Simulation summary

Q: What does r²SCAN+rVV10 give for O substituting for C in CV2 (space group P-3m1) (1 in 9)?
A: The density of states within about 0.4 eV of the Fermi level is 0.518 states/eV per atom.